Calculated properties

compound  system  method  remark  result
reaction Ni(tmeda)Cl2* → NiCl2* + tmeda* on Ni/Si-terminated NiSi(111) precovered with 5.2 CH3 per nm²  1.54 nm² cell, tmeda: tetramethylethylenediamine  r2SCAN+rVV10//rev-vdW-DF2  the same calculation in rev-vdW-DF2 missed its lab check on clean surfaces' barriers; DFT didn't follow the whole path; may be bound too weakly, as this method favours another spin  forward barrier E_a,fwd, referenced to the adsorbed reactant 0.65 eV; transition-state level on the energy profile, with the gas-phase reactant as zero 0.56 eV
loss of one H atom from adsorbed CH3OH to the Ru(0001) surface, leaving CH3O* and H*, at an oxygen precoverage of 11.8 atoms per nm²  periodic surface cell of 1.02 square nanometres  optB88-vdW//rev-vdW-DF2  the same calculation in rev-vdW-DF2 missed its lab check on clean surfaces' barriers  forward barrier E_a,fwd, referenced to the adsorbed reactant 1.35 eV; reverse reaction barrier with respect to separately adsorbed products 0.85 eV; transition-state level on the energy profile, with the gas-phase reactant as zero 0.54 eV; change in transition-state energy from the clean surface, with both energies relative to the gas 0.54 eV
decomposition of RhCl(CO)2* to RhCl(CO)* + CO* on C2H5-covered Al/Rh-terminated RhAl(110) at 4.0 C2H5/nm²  periodic surface cell of 1.01 square nanometres  RPBE//rev-vdW-DF2  -  forward barrier E_a,fwd, referenced to the adsorbed reactant 0.13 eV; transition-state level on the energy profile, with the gas-phase reactant as zero -0.74 eV; change in transition-state energy from the clean surface, with both energies relative to the gas 0.93 eV
reaction Al(N(CH3)2)3* → Al(N(CH3)2)2* + N(CH3)2* on Al/Ni-terminated NiAl(110) precovered with 3.0 CH2CHCH2 per nm²  periodic surface cell of 1.64 square nanometres  optB88-vdW//rev-vdW-DF2  the same calculation in rev-vdW-DF2 missed its lab check on clean surfaces' barriers; the layer rearranges into a higher form than its reference, and a lower one may exist  forward barrier E_a,fwd, referenced to the adsorbed reactant 1.00 eV; transition-state level on the energy profile, with the gas-phase reactant as zero -1.29 eV; change in transition-state energy from the clean surface, with both energies relative to the gas 0.69 eV
Hf(HBr)(NH)Br3* → Hf(NH)Br3* + HBr* on Hf/N-terminated HfN(100)  -  RPBE//rev-vdW-DF2  freeing the products takes more than this barrier; only an estimate, as no saddle converged; a reactant or product has no intact minimum  forward barrier E_a,fwd, referenced to the adsorbed reactant 0.09 eV
reaction AlCpCl2* → AlCl2* + (Cp)* on Al-terminated D023-ZrAl3(110)  -  optB88-vdW//rev-vdW-DF2  the same calculation in rev-vdW-DF2 missed its lab check  forward barrier E_a,fwd, referenced to the adsorbed reactant 0.34 eV; transition-state level on the energy profile, with the gas-phase reactant as zero -1.99 eV
step SiI2CH3* → CH3* + SiI2* on the (131) surface of C54-TiSi2 (a < b < c) with Si/Ti termination  -  r2SCAN+rVV10//rev-vdW-DF2  the same calculation in rev-vdW-DF2 missed its lab check; only an estimate, as no saddle converged  forward barrier E_a,fwd, referenced to the adsorbed reactant 1.52 eV
reaction Ir(EtCp)(cod)* → Ir(cyclo[CCH2CH2CHCHCH2CH2CH])(EtCp)* + H* on Ir(111) precovered with 3.7 CO per nm²  1.61 nm² cell, cod: 1,5-cyclooctadiene  RPBE//rev-vdW-DF2  the reactant is unbound in this method, so this means little  forward barrier E_a,fwd, referenced to the adsorbed reactant 0.72 eV
elementary step IrCl(CO)3* → IrCl(CO)2* + CO* on the Al/Ir termination of IrAl(110) in the presence of 15.6 preadsorbed Ir atoms/nm²  periodic surface cell of 1.02 square nanometres  optB88-vdW//rev-vdW-DF2  the same calculation in rev-vdW-DF2 missed its lab check on clean surfaces' barriers; it may split as it lands; the barrier may be far too high, as the path may not begin at the reactant's lowest pose  forward barrier E_a,fwd, referenced to the adsorbed reactant 0.51 eV
splitting off of C from adsorbed CH2C, leaving adsorbed CH2, on Si-terminated tetragonal MoSi2(112)  -  optB88-vdW//rev-vdW-DF2  the same calculation in rev-vdW-DF2 missed its lab check; the surface itself rearranges; the saddle has no imaginary mode on a rigid slab  forward barrier E_a,fwd, referenced to the adsorbed reactant 1.30 eV
scission of surface-bound CH3C into surface-bound CH3 and a carbon adatom on the Al termination of Ni2Al3(10-11)  -  RPBE//rev-vdW-DF2  -  forward barrier E_a,fwd, referenced to the adsorbed reactant 1.77 eV
reaction Si(CH3)(OC(CH3)(CHC(CH3)(O)))* → acac* + SiCH3* on Pt(111)  acac: acetylacetonate  r2SCAN+rVV10//rev-vdW-DF2  the same calculation in rev-vdW-DF2 missed its lab check  forward barrier E_a,fwd, referenced to the adsorbed reactant 1.08 eV
the reaction SiBr2CH3* → CH3* + SiBr2* on Si-terminated Mo5Si3(110)  -  rev-vdW-DF2  this method missed its lab check  forward barrier E_a,fwd, referenced to the adsorbed reactant 1.21 eV
reaction Al(CH3CH(CH2)CH3)2(acac)* → Al(CH3CH(CH2)CH3)(acac)* + CH3CH(CH2)CH3* on Al/Cu-terminated η2-CuAl(001) (axes b < c < a)  acac: acetylacetonate  rev-vdW-DF2  this method missed its lab check  forward barrier E_a,fwd, referenced to the adsorbed reactant 0.43 eV; transition-state level on the energy profile, with the gas-phase reactant as zero -2.00 eV
the reaction H2* → 2 H* on Mo(321) precovered with 2.4 acac per nm²  1.67 nm² cell, acac: acetylacetonate  optB88-vdW//rev-vdW-DF2  the same calculation in rev-vdW-DF2 missed its lab check on clean surfaces' barriers; it may split as it lands  forward barrier E_a,fwd, referenced to the adsorbed reactant 0.08 eV
the reaction Rh(C2H4)2(Cp)* → Rh(cyclo[CCHCHCHCH])(C2H4)2* + H* on Rh(100)  -  RPBE//rev-vdW-DF2  an adsorbate's ring lies on the surface, and has nearly left its metal; the barrier may be far too high, as the path may not begin at the reactant's lowest pose  forward barrier E_a,fwd, referenced to the adsorbed reactant 0.64 eV